Calculated properties

| Compound | Symmetry | Theory | Result |
|---|---|---|---|
| La6Ge3I5 | C2/m | r²SCAN+rVV10 | volumetric mass density 5.52 g/cm^3; energy relative to competing phases -13 meV atom⁻¹; cohesive energy per atom 4.65 eV/atom; N(E_F) 0.23 per eV per atom |
| NaRe3O9 | P-3m1, trigonal | DFT-r2SCAN | volumetric mass density 7.46 g/cm^3; energy relative to competing phases 13 meV atom⁻¹; cohesive energy per atom 5.61 eV/atom; N(E_F) 0.24 per eV per atom |
| Ca5AsCl7 | R-3m | DFT-r2SCAN | volumetric mass density 2.28 g/cm^3; energy relative to competing phases 18 meV atom⁻¹; cohesive energy per atom 4.22 eV/atom |
| WC-type HfS | - | DFT-r2SCAN | volumetric mass density 10.21 g/cm^3; energy relative to competing phases -149 meV atom⁻¹; cohesive energy per atom 6.35 eV/atom; N(E_F) 0.06 per eV per atom |
| Al3Ge5Si2As2 | P3m1, trigonal | DFT-r2SCAN | volumetric mass density 4.00 g/cm^3; energy relative to competing phases 46 meV atom⁻¹; cohesive energy per atom 3.93 eV/atom; N(E_F) 0.18 per eV per atom |
| BaAg2P4 | Fddd, orthorhombic | r²SCAN+rVV10 | volumetric mass density 5.03 g/cm^3; energy relative to competing phases 138 meV atom⁻¹; cohesive energy per atom 3.61 eV/atom |
| HfSe2S | P21/m, monoclinic | r²SCAN+D4 | volumetric mass density 6.78 g/cm^3; energy relative to competing phases -3 meV atom⁻¹ |
| YB7O12 | P-3, trigonal | DFT-r2SCAN | volumetric mass density 2.59 g/cm^3; energy relative to competing phases 81 meV atom⁻¹; cohesive energy per atom 6.76 eV/atom |
| KY2CuS4 | Cmcm | DFT-r2SCAN | volumetric mass density 3.73 g/cm^3; energy relative to competing phases -23 meV atom⁻¹; cohesive energy per atom 5.03 eV/atom |
| BaIr | P63/mmc, hexagonal | DFT-PBEsol | volumetric mass density 9.40 g/cm^3; N(E_F) 0.45 per eV per atom |
| HfTa12O29 | I-4m2, tetragonal | DFT-r2SCAN | volumetric mass density 8.49 g/cm^3; energy relative to competing phases 68 meV atom⁻¹; cohesive energy per atom 7.37 eV/atom; N(E_F) 0.12 per eV per atom |
| K4MgGa5 | Imm2, orthorhombic | DFT-r2SCAN | volumetric mass density 3.03 g/cm^3; energy relative to competing phases 34 meV atom⁻¹; cohesive energy per atom 2.10 eV/atom; N(E_F) 0.34 per eV per atom |